Simulation summary

formula  space group  case  functional  remark  result  lab value
KCr3S5  C2/m  -  optB88-vdW  not the ground state  maximum atom-resolved spin moment 2.952 μB  -
Na2UO4  Pbam  N substituting for O (5-fold site), 12.5% N  AM05+U  -  maximum atom-resolved spin moment 0.528 μB  -
Cs₄RhO₄ (010)  C2/m, #12  13.2 Å film  LDA  -  maximum atom-resolved spin moment 1.373 μB  -
MnAu₃  -  (0001)-oriented slab, about 9 Å thick, with Pt for the outermost Au  PBEsol  -  maximum atom-resolved spin moment 4.182 μB  -
BaMnAs2O8  C2/m  (100) surface, 8.1 Å film  PBEsol+U  not the ground state  maximum atom-resolved spin moment 2.725 μB  -
NaReF6  Fm-3m  (110) surface, 8.9 Å film  r²SCAN  -  maximum atom-resolved spin moment 1.169 μB  -
CoTeO₃ (cobalt tellurite)  Pnma, #62  (100) surface, 12.0 Å film  r2SCAN+rVV10  not the ground state  maximum atom-resolved spin moment 2.645 μB  -
CuMoO₄ (copper(II) molybdate)  Cmcm, #63  -  PBEsol  -  maximum atom-resolved spin moment 0.625 μB  -
Li₂TlMnBr₆ (100)  P1̄, #2  20.8 Å film  PBEsol  -  maximum atom-resolved spin moment 3.839 μB  -
GdVO4  I41/a  (001) surface, 8.5 Å film  r²SCAN  -  maximum atom-resolved spin moment 6.937 μB  -
SrMg₂Ir₂  -  (100)-oriented slab, about 11 Å thick (on the ordered crystal's own axes), with Ru for the outermost Ir  HISS  -  maximum atom-resolved spin moment 1.561 μB  -
Sr₂GdNbO₆  P2₁/c, #14  yttrium atom occupying a strontium lattice site (Y_Sr), 25% Y  MS0  -  maximum atom-resolved spin moment 6.795 μB  -
wolframite-type magnesium tungsten oxide  P2/c, #13  molybdenum atom occupying a magnesium lattice site (Mo_Mg), 1 in 4  optPBE-vdW  doubtful: differences from other cells or methods may come from unequal k-meshes, smearings or other settings  maximum atom-resolved spin moment 2.308 μB  -
RuI₃ (ruthenium(III) iodide)  -  nanosheet  mBEEF  -  maximum atom-resolved spin moment 0.641 μB  -
Tl₂MnBr₂Cl₄  I4/mmm, #139  -  GAM  -  maximum atom-resolved spin moment 3.236 μB; spin-orbit-induced magnetic anisotropy energy (positive for an easy axis) -0.082 meV per atom; MAE density (easy axis if positive) -0.510 MJ/m³; element-resolved orbital moment for the most magnetic element -0.003 μB  -
Mg₂NiO₃ (112̄0)  P3̄m1, #164  7.5 Å film  PBEsol  -  maximum atom-resolved spin moment 1.540 μB  -
NiNbO₄ (110)  I4₁md, #109  9.3 Å film  r²SCAN  -  maximum atom-resolved spin moment 0.960 μB  -
ZrU₃S₄Se₄  Pm, #6  -  HSE06  -  maximum atom-resolved spin moment 1.874 μB  -
VPt₂S₃Se₃  Cm, #8  nanosheet, 2 layers  TASK  -  maximum atom-resolved spin moment 1.602 μB  -
Ba2LaFeO6  Fm-3m  -  MS2  not the ground state  maximum atom-resolved spin moment 2.457 μB  -
US₂O₉  P1̄, #2  nitrogen atom occupying an oxygen lattice site (N_O) (site 2 of 9), 5.56% N  PBEsol  doubtful: the result may have an error that comes from the set-up or the analysis  maximum atom-resolved spin moment 0.393 μB  -
MnNiF₆ (112̄0)  R3̄, #148  4.9 Å film  r²SCAN  -  maximum atom-resolved spin moment 3.186 μB  -
TiNiO3  R3c  -  MGGAC  not the ground state  maximum atom-resolved spin moment 1.692 μB  TiNiO3 (trigonal, R-3): ordered moment = 2.2 μB (for Ni, 4.2 K)
Sr₂CuCrO₃S  P4/nmm, #129  -  r²SCAN  -  maximum atom-resolved spin moment 2.440 μB  -
Ba₂UNiO₆  Fm3̄m, #225  -  mBEEF  -  maximum atom-resolved spin moment 1.607 μB  -
Pu₂O₂S (plutonium(III) oxysulfide)  P3̄m1, #164  -  PBEsol  -  maximum atom-resolved spin moment 4.201 μB  -
Tl₂ReBr₆  C2/m, #12  nanosheet, 2 layers  rVV10  not the ground state  maximum atom-resolved spin moment 2.061 μB  -
AcCuTeO₆  P312, #149  neutral actinium interstitial (Acᵢ), 27-atom cell  r²SCAN  -  maximum atom-resolved spin moment 0.675 μB  -
VNbO₄ (110)  C2/m, #12  3.7 Å film  r2SCAN+D3(BJ)-ATM  -  maximum atom-resolved spin moment 1.596 μB  -
AgCN4H4  #2  neutral nitrogen antisite on the silver site, cell size N_atoms = 40  r2SCAN+D3(BJ)  doubtful: differences from other cells or methods may come from unequal k-meshes, smearings or other settings  maximum atom-resolved spin moment 0.811 μB  -
BaUO4  Pbcm  neutral O vacancy (site 2 of 3), 24-atom cell  PBEsol  doubtful  maximum atom-resolved spin moment 0.396 μB  -
MgCd2Zn3Te6  Pmm2  neutral Zn vacancy (site 2 of 3), 24-atom cell  AK13  -  maximum atom-resolved spin moment 0.277 μB  -